{"formula": "hexagonal boron nitride", "case": "substitutional lithium on the boron site", "xc": "HSE", "remark": "a further charge may be stable", "q_max (stable charge states) [e]": 1}
{"formula": "bare (0001)-oriented cobalt surface", "case": "O atom (in CO; bonded to C; one of 2 alike) of the adsorbed product of the step Co(C5H5)(CO)* → Co(C5H5)* + CO* (earlier: CoCp(CO)2 dissociates at its bond to CO), coverage 1.19 per nm²", "xc": "PBEsol ΔSCF on r2SCAN+rVV10 geometries", "remark": "not checked against measurements; the product may have lower forms", "EB(O 1s) plus adsorbate-free surface work function, minus EB of O bonded to C in gaseous CoCp(CO)2 [eV]": -1.94}